We ran r²SCAN on Sc2CoGe2 [C2/m] and found that its average volume per atom is 17.0 Å³/atom.
When CaVO2 [R-3m] is calculated with r2SCANh, the calculated E_g (direct) is 3.04 eV and the density is 4.44 g/cm^3.